Task: estimate the HSE06 result for TiFe in Pm-3m (structure optimized with r2SCAN).
Answer: product ρλ of resistivity and mean free path (constant mean free path) 27.7 ×10⁻¹⁶ Ω m²

Task: estimate the HSE06 result for Li2Si in R-3m (structure optimized with r2SCAN).
Answer: product ρλ of resistivity and mean free path (constant mean free path, along a) 17.6 ×10⁻¹⁶ Ω m², product ρλ of resistivity and mean free path (constant mean free path, along c) 64.9 ×10⁻¹⁶ Ω m² and product ρλ of resistivity and mean free path (constant mean free path, from the conductivity's mean over directions) 23.2 ×10⁻¹⁶ Ω m²